Computed values

At the HSE06 level, hexagonal Ti₄ZnInN₂ (P-6m2) ([1-100] axis strained uniaxially by -3%) shows a lowest zone-centre optic mode frequency (negative when imaginary) of 79.19 cm^-1. According to HSE06, tetragonal ZnInGaTe₄ (I-4) has an average electron effective mass of 0.13 mₑ. At the HISS level, In4Al2AsSb5 (P3m1) shows a calculated minimum vertical band gap of 0.575 eV and a hole conductivity effective mass (directional harmonic mean) of 0.148 mₑ. According to PBEsol, tetragonal W₂SeO₅ (I4/mmm) has an enthalpy of formation of -1.64 eV per atom. At the LDA level, Rb2BiSbO4 (C2) shows an enthalpy of formation of -1.50 eV per atom. At the HISS level, cubic RhAgCu₄ (F-43m) shows a D(E) averaged from about 0.2 eV below to about 0.2 eV above EF of 0.256 states/eV per atom, a Hill shear modulus of 54.58 GPa, a Young's modulus (Voigt–Reuss–Hill average) of 144.8 GPa, a C11 of 195.5 GPa, a C12 of 111.1 GPa and a C44 of 64.81 GPa. According to PBEsol, tetragonal Zr₂Sn (I4/mmm) has a room-temperature resistivity of 50.0 μΩ cm. According to r2SCAN+SOC, La3C2 (P-3m1) has a D(E) averaged from about 0.2 eV below to about 0.2 eV above EF of 0.387 states/eV per atom. According to WC, tetragonal Pd₄Au₄Ge (I4/mmm) has a D(E) averaged from about 0.2 eV below to about 0.2 eV above EF of 0.401 states/eV per atom. According to r2SCAN, orthorhombic SrCaRh₂Sn₂ (Imma) has an enthalpy of formation of -0.70 eV per atom. According to HSE06, trigonal MgZn₂N₂ (P-3m1) has a calculated band gap of 1.47 eV. According to HSE06, hexagonal GdNiAs (P6₃/mmc) has an enthalpy of formation of -1.19 eV per atom.